Crystal  Space group  Method  Width of hyperbolic range [eV]  Mean interband ε2 from 800 to 2500 nm
Y6Ag2Zn  Immm  r²SCAN  0.00  37
CuAgGa  P4/nmm  r²SCAN  0.00  19
B33 HfNi  Cmcm  r²SCAN  0.00  45
Ti4MoN4  I4/m  r²SCAN  0.00  46
Zr2IrSi  Amm2  r²SCAN  0.00  36
La2In5Ge  Pbam  r²SCAN  0.00  48
SrAg4Al9  I4/mcm  r²SCAN  0.00  66
Ba3Zn9Al2  Immm  r²SCAN  0.00  47
Rh3Zn2In2  C2/m  r²SCAN  0.00  23
Au2SbSe  R-3m  r²SCAN  0.00  48
MgAg4Zn2Ga2  C2/m  r²SCAN  0.00  57
ScRh2Ga3  Cmcm  r²SCAN  0.00  35